First-principles data

| formula | space group | system | method | Ir magnetic moment in the lowest-energy configuration [μ_B] | relaxation volume in the lowest-energy state [Å³] | shortest Ir-Al distance in the lowest-energy state [Å] | shortest Ir-Ti distance in the lowest-energy state [Å] |
|---|---|---|---|---|---|---|---|
| AlTi₂N | P6₃/mmc | interstitial Ir (Irᵢ) diffusion | r2SCAN meta-GGA | 0 | 12.4 | 2.28 | 2.58 |